## InGaAl8As4Sb6 in Pm
WC results
remark: doubtful: it includes the strain energy of another functional's geometry
alloy formation enthalpy from the R3m parent compounds InAl4As2Sb3 and GaAl4As2Sb3: 0.489 meV/atom